{"formula": "NaTaN2", "sg": "R-3m", "xc": "DFT (r2SCAN)", "electronic contribution to the dielectric constant from r2SCAN": 7.78}